Simulation summary

We ran transition-state theory on ωB97M-V//r²SCAN+rVV10 on the reaction O-H* + CCTBA → O-Co2(CO)6(C6H10·H)* (CCTBA = dicobalt hexacarbonyl tert-butylacetylene) on OH-terminated amorphous SiO2 (4.1 OH nm⁻²) (A = 1.45 nm², P = 10 Pa) (remark: r2SCAN+rVV10 missed its lab check on sticking probabilities; its electronic state is in doubt; one patch of a glass that a learned potential made; the adsorbed and transition states count from slightly different forms of the surface; the product can fall back, so it assumes a further step that takes 1 s; the reference surface relaxed to a lower form; the slab has a lower form; with estimated vibrations) and found that its log10 of the net rate per site in s⁻¹ at 150 °C, for this reaction in the absence of competing ones is -8.9, its log10 of the net rate per site in s⁻¹ at 250 °C, for this reaction in the absence of competing ones is -10.3, its log10 of the net rate per site in s⁻¹ at 350 °C, for this reaction in the absence of competing ones is -11.3 and its log10 of the net rate per site in s⁻¹ at 450 °C, for this reaction in the absence of competing ones is -12.0.